the gas-phase reaction Co(tmeda)Cl2 → CoCl2 + tmeda (tmeda: tetramethylethylenediamine) was studied in optB88-vdW//PBE0-D3(BJ) (remark: not checked against measurements), where its 298 K enthalpy of reaction equals 193.3 kJ mol⁻¹.

Within CCSD(T)//PBE0-D3(BJ), the gas-phase reaction InMe2(OMe) → InHMe2 + HCHO (remark: not checked against measurements) is found to have a molar enthalpy of reaction, Δ_rH_m, at 298 K of 127.6 kJ mol⁻¹.

Within optB88-vdW//PBE0-D3(BJ), the gas-phase reaction Mo(N(CH3)2)4 → MoH(N(CH3)2)3 + CH3NCH2 (remark: not checked against measurements; a ground state's spin is unsure) is found to have a 298 K enthalpy of reaction of 188.4 kJ mol⁻¹.

the gas-phase silylation MoOCl4 + SiHCl3 → MoO(SiCl3)Cl3 + HCl was studied in PBE0-D3(BJ)//ωB97X-D3(BJ) (remark: not checked against measurements), where its H(products) − H(reactants) at 298 K equals 31.6 kJ mol⁻¹.

the gas-phase reaction CH3CH(CH3)CH(CH3)CH3 → CH3C(CH3)C(CH3)CH3 + H2 was studied in ωB97M(2)//PBE0-D3(BJ) (remark: not checked against measurements), where its 298 K enthalpy of reaction equals 118.0 kJ mol⁻¹.

the homogeneous gas reaction in which HfCl₄ and AlH₃ swap ligands to yield HfHCl₃ and AlH₂Cl was studied in ωB97M-V//ωB97X-D3(BJ) (remark: not checked against measurements), where its H(products) − H(reactants) at 298 K equals 31.8 kJ mol⁻¹, its reaction Gibbs free energy (T = 100 °C, p = 1 bar) equals 21.4 kJ mol⁻¹, its reaction Gibbs free energy (T = 200 °C, p = 1 bar) equals 18.4 kJ mol⁻¹, its reaction Gibbs free energy (T = 300 °C, p = 1 bar) equals 15.3 kJ mol⁻¹ and its reaction Gibbs free energy (T = 400 °C, p = 1 bar) equals 12.2 kJ mol⁻¹.

Within ωB97M(2)//PBE0-D3(BJ), the gas-phase reaction HfCl4 + H2O → HfCl3(OH) + HCl (remark: not checked against measurements) is found to have a molar enthalpy of reaction, Δ_rH_m, at 298 K of 11.0 kJ mol⁻¹.

Within ωB97M-V//PBE0-D3(BJ), the gas-phase reaction IrCl(CO)3 → Ir(CO)3 + Cl (remark: not checked against measurements) is found to have a 298 K enthalpy of reaction of 392.3 kJ mol⁻¹.

Within CCSD(T)//ωB97X-D3(BJ), the homogeneous gas reaction in which WCl₆ and Zn(C₂H₅)₂ swap ligands to yield W(C₂H₅)Cl₅ and Zn(C₂H₅)Cl (remark: not checked against measurements) is found to have a H(products) − H(reactants) at 298 K of -73.1 kJ mol⁻¹.

the gas-phase reaction CoCp2 + NH3 → CoCp(NH2) + CpH was studied in ωB97M(2)//PBE0-D3(BJ) (remark: not checked against measurements; far from the other functionals; a ground state's spin is unsure), where its molar enthalpy of reaction, Δ_rH_m, at 298 K equals 252.1 kJ mol⁻¹.

the gas-phase reaction Hf(tBu)4 → HfH(tBu)3 + Me2C=CH2 was studied in r²SCAN-D4//PBE0-D3(BJ) (remark: not checked against measurements), where its molar enthalpy of reaction, Δ_rH_m, at 298 K equals 92.3 kJ mol⁻¹.

Within RPBE//PBE0-D3(BJ), the gas-phase reaction Zn(iPr-amd)(C2H5) → Zn(iPr-amd) + C2H5 (iPr-amd: N,N'-diisopropylacetamidinate) (remark: not checked against measurements) is found to have a 298 K enthalpy of reaction of 242.1 kJ mol⁻¹.

Within PBE0-D3(BJ), the gas-phase reaction NiBr2 + SiH4 → NiHBr + SiH3Br (remark: not checked against measurements) is found to have a molar enthalpy of reaction, Δ_rH_m, at 298 K of 77.7 kJ mol⁻¹ and a ΔS of reaction at T = 298 K and p = 1 bar of 33 J/(mol K).

the gas-phase reaction TaCl4(NHtBu) → TaCl4(NH2) + Me2C=CH2 was studied in CCSD(T)//PBE0-D3(BJ) (remark: not checked against measurements), where its molar enthalpy of reaction, Δ_rH_m, at 298 K equals 66.5 kJ mol⁻¹.

Within ωB97M-V//PBE0-D3(BJ), the gas-phase reaction AlI3 + HF → AlFI2 + HI is found to have a molar enthalpy of reaction, Δ_rH_m, at 298 K of -33.8 kJ mol⁻¹, a Δ_rG (298 K, 1 bar) of -38 kJ mol⁻¹, a Δ_rG (500 K, 1 bar) of -42 kJ mol⁻¹ and a Δ_rG (700 K, 1 bar) of -46 kJ mol⁻¹.

Within r²SCAN-D4//PBE0-D3(BJ), the gas-phase reaction Ir(acac)3 + HF → IrF(acac)2 + Hacac (acac: acetylacetonato) (remark: not checked against measurements) is found to have a molar enthalpy of reaction, Δ_rH_m, at 298 K of 171.8 kJ mol⁻¹.

Within r²SCAN-D4//PBE0-D3(BJ), the gas-phase reaction V(OMe)4 + NH3 → V(NH2)(OMe)3 + MeOH (remark: not checked against measurements) is found to have a molar enthalpy of reaction, Δ_rH_m, at 298 K of 54.1 kJ mol⁻¹.

Within CCSD(T)//ωB97X-D3(BJ), the vapor-phase oxidative addition (OA) step W(CO)₅ + NH₃ → WH(NH₂)(CO)₅ (remark: the same calculation in ωB97M-V missed its lab check on transition metals' reaction enthalpies) is found to have a H(products) − H(reactants) at 298 K of -2.8 kJ mol⁻¹.

the gas-phase reaction W(NMe2)6 + NH3 → W(NH2)(NMe2)5 + HNMe2 was studied in r²SCAN-D4//PBE0-D3(BJ) (remark: not checked against measurements), where its molar enthalpy of reaction, Δ_rH_m, at 298 K equals 16.0 kJ mol⁻¹.

the gas-phase reaction Si(OMe)3(O2CH) → SiH(OMe)3 + CO2 was studied in ωB97M-V//PBE0-D3(BJ) (remark: not checked against measurements), where its molar enthalpy of reaction, Δ_rH_m, at 298 K equals 88.1 kJ mol⁻¹, its Δ_rG (298 K, 1 bar) equals 44 kJ mol⁻¹, its Δ_rG (500 K, 1 bar) equals 13 kJ mol⁻¹ and its Δ_rG (700 K, 1 bar) equals -18 kJ mol⁻¹.

Within PW6B95-D3(BJ)//ωB97X-D3(BJ), the gas-phase reaction HfCl4 + SiF(OH)(OSiH3)2 → Hf(OSiF(OSiH3)2)Cl3 + HCl (second reactant: a molecular model of a silanol beside a fluoride; surface modeled: silica) (remark: not checked against measurements) is found to have a H(products) − H(reactants) at 298 K of -16.2 kJ mol⁻¹.

Within CCSD(T)//PBE0-D3(BJ), the gas-phase reaction PhMe → cyclo[C(CH2)CHCHCHCHCH] + H is found to have a 298 K enthalpy of reaction of 375.6 kJ mol⁻¹.

the gas-phase reaction Al(EtCp)(CH3)2 → Al(EtCp) + C2H6 was studied in ωB97M-V//PBE0-D3(BJ) in PySCF (remark: not checked against measurements), where its 298 K enthalpy of reaction equals 51.7 kJ mol⁻¹.

the gas-phase reaction CoCp2 → CoCp + Cp was studied in PBE0-D3(BJ) (remark: not checked against measurements; a ground state's spin is unsure), where its 298 K enthalpy of reaction equals 346.0 kJ mol⁻¹ and its molar reaction entropy at 298 K, 1 bar equals 197 J/(mol K).

the gas-phase reaction Al(C2H5)2(EtCp) → Al(cyclo[C(CH2CH2)CHCHCHCH])(C2H5) + C2H6 was studied in r²SCAN+rVV10//PBE0-D3(BJ) (remark: not checked against measurements), where its 298 K enthalpy of reaction equals 54.7 kJ mol⁻¹.

Within CCSD(T)//PBE0-D3(BJ), the gas-phase reaction GaH2(OEt) → GaH2(OH) + C2H4 (remark: not checked against measurements) is found to have a molar enthalpy of reaction, Δ_rH_m, at 298 K of 48.9 kJ mol⁻¹.

Within ωB97M-V//PBE0-D3(BJ), the gas-phase reaction In(iPr-amd) + H2O → In(OH) + HiPr-amd (iPr-amd: N,N'-diisopropylacetamidinato) (remark: not checked against measurements) is found to have a molar enthalpy of reaction, Δ_rH_m, at 298 K of 15.6 kJ mol⁻¹, a Δ_rG (298 K, 1 bar) of 9 kJ mol⁻¹, a Δ_rG (500 K, 1 bar) of 3 kJ mol⁻¹ and a Δ_rG (700 K, 1 bar) of -4 kJ mol⁻¹.

the gas-phase reaction VO(OiPr)3 + HF → VOF(OiPr)2 + iPrOH was studied in ωB97M-V//PBE0-D3(BJ) (remark: not checked against measurements), where its molar enthalpy of reaction, Δ_rH_m, at 298 K equals -20.8 kJ mol⁻¹, its Δ_rG (298 K, 1 bar) equals -40 kJ mol⁻¹, its Δ_rG (500 K, 1 bar) equals -55 kJ mol⁻¹ and its Δ_rG (700 K, 1 bar) equals -70 kJ mol⁻¹.

the gas-phase reaction PtF5 → PtF4 + F was studied in optB88-vdW//PBE0-D3(BJ) (remark: not checked against measurements; spin-orbit coupling is treated only roughly), where its 298 K enthalpy of reaction equals 171.1 kJ mol⁻¹.

Within PBE0-D3(BJ)//ωB97X-D3(BJ), the gas-phase addition RuO4 + CH3OH → RuO3(CH3O)(OH) (remark: not checked against measurements; a species has a lower, rearranged form) is found to have a H(products) − H(reactants) at 298 K of 82.8 kJ mol⁻¹.

the gas-phase reaction Te(iPr)2 + NH3 → Te(iPr)(NH2) + C3H8 was studied in ωB97M(2)//PBE0-D3(BJ) (remark: not checked against measurements), where its molar enthalpy of reaction, Δ_rH_m, at 298 K equals 23.0 kJ mol⁻¹.

the gas-phase reaction Rh(EtCp)(chd) → Rh(chd) + EtCp (chd: 1,3-cyclohexadiene) was studied in ωB97M(2)//PBE0-D3(BJ) (remark: not checked against measurements; far from the other functionals; a structure keeps a stray imaginary mode), where its 298 K enthalpy of reaction equals 488.2 kJ mol⁻¹.